Computed values

wurtzite GaN with Li on 4.17% of the cation sites and Si on 8.33% of the cation sites, stress-free, one quasi-random Ga42Si4Li2N48 cell
functional: r2SCAN
remark: not checked against measurements
clamped static relative permittivity perpendicular to the c axis: 9.65
static dielectric constant along c at fixed strain: 10.63